DFT results

gaseous PbI3 by PBE0-D3(BJ) → r(Pb-I) between the central atom and the ligand 2.811 Å, intrinsic atomic orbital charge on the central Pb 0.50 e, QTAIM charge on the central Pb 0.94 e
gaseous PbI4 by PBE0-D3(BJ) → r(Pb-I) between the central atom and the ligand 2.745 Å, intrinsic atomic orbital charge on the central Pb 0.56 e, QTAIM charge on the central Pb 1.03 e
gaseous PbI3⁻, singlet, anion of: lead triiodide by ωB97X-D3(BJ) → r(Pb-I) (center to ligand) 2.849 Å, angle subtended at Pb by two I atoms 98 deg